* Ta3Ru (110) surface (Fm-3m), slab thickness = 9.0 Å: PBEsol work function 4.67 eV